Simulation summary

Q: What does r²SCAN give for InGeI₃ (Cmcm)?
A: The a-axis lattice constant is 4.391 angstrom, the cell parameter along the b axis is 14.84 angstrom and the cell length c is 11.38 angstrom.

Task: estimate the r²SCAN result for an indium atom occupying a gallium lattice site in LaCo₃Ga₂ (P6/mmm) (1 in every 12 substituted).
Answer: a-axis lattice constant 8.998 angstrom, cell length c 4.046 angstrom, average distance from the dopant site to its 6 nearest neighbors 2.625 angstrom and relative change in mean atomic volume 1.615 %

Task: estimate the GGA-PBEsol result for Hf₃Cr₂Mn₇ (C2/m).
Answer: a-axis lattice constant 8.386 angstrom, cell parameter along the b axis 4.842 angstrom and cell length c 8.245 angstrom

Task: estimate the r²SCAN result for a ruthenium atom occupying a silver lattice site in AISe (R3̄m) (1 in every 13 substituted).
Answer: a-axis lattice constant 3.970 angstrom, cell length c 19.76 angstrom, average distance from the dopant site to its 6 nearest neighbors 2.553 angstrom and relative change in mean atomic volume -0.340 %